* ZrCl4 adsorbed on hydroxylated MgO(111), with 13.1 bridging OH per nm², coverage 1.09 per nm², intact: r2SCAN+rVV10 shortest Zr_ads–O_surf bond distance 2.24 Å, d_min(H···Cl) for O-H···Cl hydrogen bonds donated by the surface 2.06 Å, largest change in d(Zr–Cl) from the free to the adsorbed molecule 0.204 Å
* bare bixbyite Y2O3(111), surface O atom (bonded to 3 Y, and to Hf of the adsorbate; 0.3 Å below the adsorbate-free surface's top heavy atom; one of 3 alike) beside reacted HfCl4 (split into Cl3Hf (on O and Y) and Cl (on Y)), coverage 0.52 per nm²: r2SCAN ΔSCF on r2SCAN+rVV10 geometries (remark: its lab check passed, but had no case like this; other products may be lower) BE(O 1s) relative to E_vac of the surface prior to adsorption (single-line experimental calibration) 534.36 eV, O 1s CLS relative to the substrate component 0.55 eV, initial-state contribution to the O 1s core-level shift relative to the substrate peak 0.42 eV, O 1s final-state shift vs. the substrate line 0.13 eV
* amorphous mixed oxide of indium, gallium and zinc in the atomic proportions 1:2:1, mean spectrum of 8 random O atoms, melt-quench model no. 7, without defects, 1 eV smearing, energy calibration from the experimental ZnO peak position: r2SCAN with a full core hole (remark: such values missed their lab check; a learned potential made the glass) O K-edge onset energy (σ = 0.25 Mb) 532.30 eV, absorption-weighted mean photon energy ⟨E⟩ at the O K edge from 528 to 548 eV 538.64 eV, energy of the 1st of 2 peaks in the oxygen K-edge X-ray absorption spectrum 534.3 eV, E_peak (O K-edge XAS, 2nd of 2 peaks) 537.6 eV
* Zn/W co-substituted Pca2₁ ZrO2 (Zn on 6.25% of cation sites, W on 6.25% of cation sites), σ = 0, single SQS configuration, Zr28Zn2W2O64: DFT-PBEsol mean static dielectric constant at fixed strain 28.0, static dielectric constant along the long a axis at fixed strain 23.5, static dielectric constant along b at fixed strain 30.8, clamped static relative permittivity along the polar axis c 29.8
* amorphous In-Ga-Zn oxide (In:Ga:Zn = 5:1:6), H atom (neighbours Zn at 1.71 Å (which has 4 O), In at 1.87 Å (5 O), Zn at 2.17 Å (3 O); nearest O at 2.62 and 2.63 Å) at interstitial H (charge -1; as H on metal; nearest metals Zn at 1.7 Å, In at 1.9 Å, Zn at 2.2 Å, Zn at 3.3 Å and Zn at 3.3 Å): LAK on r2SCAN geometries (remark: such values missed their lab check, which had only other elements; a learned potential made the glass; usually not the lowest form at this charge) ²H quadrupolar coupling constant (C_Q) 0.069 MHz, electric field gradient asymmetry parameter 0.14
* ZB GaAs, palladium incorporated on the gallium sublattice (Pd_{Ga}), charge 0, spin 3/2, about Td symmetry, nucleus: Ga with 4 As at 2.45 Å, 6.92 Å from the atom with the most spin, mean of 12 alike: DFT-HSE06 (remark: the ground state is unsure; the isotropic part lacks core polarization) ⁶⁹Ga isotropic hyperfine coupling 0.61 MHz, ⁶⁹Ga anisotropic hyperfine parameter b (A∥ = a + 2b) 0.16 MHz
* Ga vacancy near the SiO2 interface on both polar faces of GaN, in GaN, 1.2 Å from interface 2 (GaN (000-1), N face, against SiO2), 4 N neighbours: DFT-HSE06 (remark: one site in one model; this method missed its lab check) isotropic 14N hyperfine splitting constant of the atom bearing the most spin density, in the 0 charge state 24.3 MHz
* low-cristobalite SiO2(101) with 4.9 F per nm², ligand transfer F* + HCOOH → HCOO* + HF, which hands HCOO to a top Si atom (originally bonded to 3 O and 1 F), in-plane supercell area: 1.63 nm2: r2SCAN+rVV10 Bader charge of the reacting Si atom at the transition state 3.37 e, Bader charge of the reacting F atom at the transition state -0.79 e, Bader charge of the reacting H atom at the transition state 0.70 e
* Si2CN4 (Aea2, no. 41), vanadium incorporated on the carbon sublattice: r2SCAN with HSE06 band edges (remark: this method missed its lab check on levels) ZPL of the conduction-band-to-defect transition (initial charge state +1) 3.29 eV, E_rel (e⁻ capture at q = +1) 0.87 eV, average phonon energy for electron capture in charge state +1 100 meV, classical nonradiative multiphonon (NMP) barrier for electron capture in charge state +1 1.67 eV, full width at half maximum of the emission band at room temperature for electron capture at charge +1 0.71 eV
* the reaction BH3* + Cl* → BH2* + HCl* on Ru(0001) precovered with 5.9 Cl per nm², 1.02 nm² cell: harmonic transition-state theory on rev-vdW-DF2 (remark: this method missed its lab check on clean surfaces' barriers) 200 °C forward rate constant per site at unit coverages, log10(k/s⁻¹) -4.5, 300 °C forward rate constant per site at unit coverages, log10(k/s⁻¹) -1.4, 400 °C forward rate constant per site at unit coverages, log10(k/s⁻¹) 0.7, log10 of the reverse reaction rate per site in s⁻¹ at unit coverages and 300 °C 4.1
* single Ir-for-Rh substitution 0.5 Å deep in Si-terminated RhSi(011) (MnP prototype), axis convention b < a < c: RPBE on rescaled rev-vdW-DF2 geometries (remark: the same calculation in rev-vdW-DF2 missed its lab check on pure metals) substitution energy of Ir for Rh relative to bulk Ir and bulk Rh 0.25 eV, segregation energy relative to the equivalent site 3.3 Å below the surface (negative if this site is favored) 0.02 eV
* an O vacancy in amorphous In-Si oxide (In:Si = 5:1), mean over sites: HISS (remark: a learned potential made the glass; leaves out levels buried in the valence band, so may be too shallow; some of its traps are shallow in r2SCAN, and may ionise in a larger cell) occupied Kohn–Sham defect level relative to the CBM, q = 0 -1.73 eV
* (-111) facet of monoclinic HfO2 hydroxylated to 2.3 terminal and 2.3 bridging OH sites per nm², band of the O-H stretch of hydrogen-bonded OH bonded to three Hf (one mode per cell) at the reacting site after the step O-H* + O-MoO2Cl* → (O)2MoO2* + HCl (earlier: MoO2Cl2 binds at O-H and loses Cl as HCl), slab model with a cell area of 1.3 nm²: DFT-PBEsol (remark: not checked against measurements; other bonds also changed, which the equation doesn't show; the product may have lower forms) infrared intensity per cell for polarization perpendicular to the surface 52 km/mol
* wurtzite AlN (P63mc), B on Al's site next to Y on Al's site, charge 0, Cs symmetry, local vibrational mode: the 2nd highest of 3: RPBE at r2SCAN's lattice (remark: may lie within the host's longitudinal optical band) mode frequency (harmonic) 934 cm⁻¹
* CH3I surface species on a NiAl(100) slab with aluminum termination: rev-vdW-DF2 (remark: this method missed its lab check) surface binding energy of the adsorbate, E_b (negative if bound) -0.74 eV, ΔE_f (vs. CH4(g), HI(g), H2(g)) -0.08 eV
* one excess Mn atom in hydrogenated a-SiN at 20 at.% H, most stable site in each amorphous cell, cell-averaged: HSE06 on r2SCAN geometries (remark: not checked against measurements; the glass is a bond-switching model; the guest binds to a flaw of the glass in some cells; inside a band) (3+/2+) thermodynamic transition level above the valence band edge -0.32 eV